crystal  symmetry  case  theory  remark  result
Ir<sub>8</sub>HfMg<sub>3</sub>  P3m1  -  MACE-MPA-0 (machine-learned potential)  without LO-TO splitting  maximum zone-center phonon frequency (no LO-TO splitting) 242 cm-1
La<sub>4</sub>SbSe<sub>2</sub>S  Fmmm  -  r2SCAN meta-GGA  -  cell parameter a 8.748 angstrom; unit-cell parameter b 12.37 angstrom; unit-cell edge length c 17.43 angstrom; calculated density 6.109 g/cm^3; mean distance to the closest neighbouring atom 3.049 angstrom
Al<sub>2</sub>GaSb<sub>3</sub>  P3m1  -  r2SCAN meta-GGA  -  K<sub>0</sub> 55 GPa
Si2C3  Imma  on the lattice of Ge2C3  r2SCAN+D3(BJ)  -  near-Fermi-level density of states (DOS, window half-width ≈ 0.2 eV) 0.267 states/eV per atom
MnTiHfBa<sub>3</sub>O<sub>9</sub>  P3m1  -  DFT (PBEsol)  -  magnetization M 0.20 μB/atom
MoAl4  I4/m  -  HSE06 hybrid DFT  without LO-TO splitting  maximum zone-center phonon frequency (no LO-TO splitting) 388 cm-1
Ga<sub>12</sub>AuPtSr<sub>2</sub>  I4/mmm  biaxially strained by +3% in the (100) plane  PET-OMat-S (machine-learned potential)  -  strain energy per atom 8.643 meV atom⁻¹; avg. in-plane stress (+ = tension) 2.219 GPa
ordered CoSi<sub>0.5</sub>Ge<sub>0.5</sub>  P2<sub>1</sub>  -  HSEsol  -  calculated bandgap energy 0.00 eV